Crystal  Space group  Case  Method  Remark  DOS near EF (about ±0.4 eV) [states/eV per atom]
Co3Y2Ge  R-3m  -  DFT (LDA)  doubtful: the cells may be in different spin or electronic states, so their differences needn't come from the stated change  1.113
Rh7Ta  Fm-3m  -  OFR2  -  1.044
CdI2-type titanium ditelluride  -  Zn(Ti) center, 1 in every 9 substituted  DFT (LDA)  -  0.512
AlPt3  Pm-3m  -  r2SCAN+SOC  -  0.558
ZrTiCSe  P63mc  Si substituting for C, 1 in 8  HISS  -  0.230
TaNb3S8  R-3m  -  HSE06+D3(BJ)  -  0.434
C15 Co2Ti  -  Ce(Ti) center, 1 in every 8 substituted  DFT-PBEsol  -  1.411
Yb2SnGe2  P4/mbm  neutral Sn vacancy, 30-atom cell  DFT-r2SCAN  doubtful: the average over energy may be far from the value at the Fermi level itself, and can even change the other way  4.449